First-principles data

PET-OMAD-S (machine-learned potential) gives rhombohedral Al$_{4}$Bi$_{2}$InP$_{3}$ (space group R3m, #160) a polycrystalline shear modulus in the Voigt-Reuss-Hill approximation of 21.06 GPa, a modulus of elasticity (Hill average) of 56.36 GPa, an elastic constant C$_{11}$ of 88.84 GPa, an elastic constant C$_{12}$ of 43.63 GPa, an elastic constant C$_{13}$ of 37.29 GPa and an elastic constant C$_{33}$ of 108.0 GPa.
MACE-MPA-0 (machine-learned potential) predicts that monoclinic CaNbO$_{6}$Ta (space group Cm, #8) has a polycrystalline shear modulus in the Voigt-Reuss-Hill approximation of 49.21 GPa, a modulus of elasticity (Hill average) of 125.6 GPa, a VRH Poisson's ratio of 0.276, a polycrystalline longitudinal elastic wave velocity v$_{l}$ of 5.484 km s⁻¹, a polycrystalline shear wave velocity of 3.049 km s⁻¹ and a θ$_{D}$^el of 416.6 K.
SOGGA predicts that rhombohedral Br$_{6}$PdPt (space group R-3, #148) has a polycrystalline shear modulus in the Voigt-Reuss-Hill approximation of 11.79 GPa, a modulus of elasticity (Hill average) of 32.28 GPa, an elastic constant C$_{11}$ of 54.04 GPa, an elastic constant C$_{12}$ of 25.97 GPa, an elastic constant C$_{13}$ of 35.62 GPa and an elastic constant C$_{33}$ of 80.33 GPa.
SevenNet-0+D3(BJ) (machine-learned potential) predicts that monoclinic LaNbSe$_{4}$ (space group P2/c, #13) has a polycrystalline shear modulus in the Voigt-Reuss-Hill approximation of 10.63 GPa, a modulus of elasticity (Hill average) of 29.80 GPa, a VRH Poisson's ratio of 0.402, a polycrystalline longitudinal elastic wave velocity v$_{l}$ of 3.319 km s⁻¹, a polycrystalline shear wave velocity of 1.346 km s⁻¹ and a θ$_{D}$^el of 153.5 K.
DFT (PBEsol) gives monoclinic Ag$_{4}$CaCdS$_{4}$ (space group C2/m, #12) a polycrystalline shear modulus in the Voigt-Reuss-Hill approximation of 20.59 GPa, a modulus of elasticity (Hill average) of 56.61 GPa, a VRH Poisson's ratio of 0.375, a polycrystalline longitudinal elastic wave velocity v$_{l}$ of 4.121 km s⁻¹, a polycrystalline shear wave velocity of 1.844 km s⁻¹ and a θ$_{D}$^el of 230.0 K.
MACE-MPA-0 (machine-learned potential) predicts that orthorhombic AlPdPt$_{2}$ (space group Fmmm, #69) has a polycrystalline shear modulus in the Voigt-Reuss-Hill approximation of 56.35 GPa, a modulus of elasticity (Hill average) of 153.8 GPa, a VRH Poisson's ratio of 0.365, a polycrystalline longitudinal elastic wave velocity v$_{l}$ of 4.295 km s⁻¹, a polycrystalline shear wave velocity of 1.979 km s⁻¹ and a θ$_{D}$^el of 268.5 K.
MACE-MPA-0 (machine-learned potential) predicts that monoclinic BaBi$_{2}$HfO$_{8}$ (space group C2/m, #12) has a polycrystalline shear modulus in the Voigt-Reuss-Hill approximation of 27.75 GPa, a modulus of elasticity (Hill average) of 70.27 GPa, a VRH Poisson's ratio of 0.266, a polycrystalline longitudinal elastic wave velocity v$_{l}$ of 3.481 km s⁻¹, a polycrystalline shear wave velocity of 1.966 km s⁻¹ and a θ$_{D}$^el of 255.2 K.
PET-OMAD-S+D3(BJ) (machine-learned potential) gives trigonal S$_{4}$Se$_{6}$SiSn$_{4}$ (space group P3m1, #156) a polycrystalline shear modulus in the Voigt-Reuss-Hill approximation of 23.06 GPa, a modulus of elasticity (Hill average) of 58.84 GPa, an elastic constant C$_{11}$ of 118.2 GPa, an elastic constant C$_{12}$ of 41.70 GPa, an elastic constant C$_{13}$ of 25.84 GPa and an elastic constant C$_{33}$ of 38.68 GPa.
DFT (PBEsol) gives monoclinic H$_{2}$K$_{2}$Te (space group C2/c, #15) a polycrystalline shear modulus in the Voigt-Reuss-Hill approximation of 5.26 GPa, a modulus of elasticity (Hill average) of 14.11 GPa, a VRH Poisson's ratio of 0.343, a polycrystalline longitudinal elastic wave velocity v$_{l}$ of 2.885 km s⁻¹ and a polycrystalline shear wave velocity of 1.410 km s⁻¹.
DFT (PBEsol) gives monoclinic S$_{2}$SeSn$_{6}$Te$_{3}$ (space group C2/m, #12) a polycrystalline shear modulus in the Voigt-Reuss-Hill approximation of 30.53 GPa, a modulus of elasticity (Hill average) of 76.65 GPa, a VRH Poisson's ratio of 0.256, a polycrystalline longitudinal elastic wave velocity v$_{l}$ of 3.871 km s⁻¹, a polycrystalline shear wave velocity of 2.218 km s⁻¹ and a θ$_{D}$^el of 242.7 K.
rVV10 gives hexagonal Te$_{4}$VW (space group P-6m2, #187) a polycrystalline shear modulus in the Voigt-Reuss-Hill approximation of 23.41 GPa, a modulus of elasticity (Hill average) of 58.00 GPa, an elastic constant C$_{11}$ of 104.3 GPa, an elastic constant C$_{12}$ of 29.71 GPa, an elastic constant C$_{13}$ of 14.10 GPa and an elastic constant C$_{33}$ of 43.83 GPa.
AM05 predicts that CdSiF6 (space group Fm-3m) has a polycrystalline shear modulus in the Voigt-Reuss-Hill approximation of 25.69 GPa, a modulus of elasticity (Hill average) of 69.56 GPa, an elastic constant C$_{11}$ of 174.8 GPa, an elastic constant C$_{12}$ of 31.66 GPa and an elastic constant C$_{44}$ of 10.75 GPa.